DFT results

crystal; system; functional; remark; Bader charge of the Zn atom [e]; total Bader charge of the ligands [e]; outward displacement of the Zn atom [Å]; length of the Zn atom's shortest bond to the surface [Å]; number of the Zn atom's remaining bonds to the surface
bare wurtzite ZnO(10-10); "top Zn atom (originally bonded to 3 O) carrying 2 Cl and 1 py (the surface has 2 H on its O atoms; py = pyridine), 1.34 nm² cell"; r²SCAN+rVV10; a state may be metastable; 1.23; -1.15; 2.13; 1.93; 1